compound	symmetry	case	functional	remark	result	experiment
Nb2W2AlC3	P63/mmc	-	r²SCAN	-	formation energy -0.3 eV/atom	-
PoSe3	P-3m1	-	optB86b-vdW	-	calculated smallest valence-to-conduction band separation at the same k-point 0.07 eV	-
RuBe2Si	Fm-3m	-	r²SCAN	-	formation energy 0.0 eV/atom	-
antiferroelectric orthorhombic lead hafnate	-	(110)-oriented surface	r²SCAN	-	surface energy γ 1.1 J/m2	-
Ag2FeSnS4	I-4	-	r²SCAN	-	ρ 4.69 g/cm³; energy relative to competing phases 14 meV/atom; atomisation energy per atom 3.58 eV/atom	Ag2FeSnS4 (hocartite, tetragonal, I-42m): density 4.77 g/cm³
V2Fe3Ge3	P-31m	-	r²SCAN	-	formation energy -0.1 eV/atom	-
LiAlSb4O8	P-4b2	-	r²SCAN	-	K0 59 GPa	-
Sr2AuO3	C2/m	-	an independent-particle absorption spectrum (r²SCAN, shifted to HSE06's gap)	-	calculated optical absorption edge minus bandgap 0.05 eV; optical birefringence at 589 nm 4.028; n(589 nm) 3.99	-
perovskite lanthanum vanadite	Pnma	-	r²SCAN+U	without LO-TO splitting	highest phonon wavenumber at q = 0 (without LO–TO splitting) 672 1/cm	-
Os2AgB3	P-3m1	-	r²SCAN+rVV10	-	ρ 13.37 g/cm³; energy relative to competing phases 42 meV/atom; atomisation energy per atom 6.73 eV/atom; D(EF) 0.21 per eV per atom	-
VMo3N4	P63mc	(10-10)-oriented surface	r²SCAN	-	surface energy γ 2.2 J/m2	-
TiSn2SiO6	R3m	-	HSE	-	calculated smallest valence-to-conduction band separation at the same k-point 2.24 eV; calculated Eg (with SOC) 1.72 eV; ρ 6.08 g/cm³; energy relative to competing phases 312 meV/atom	-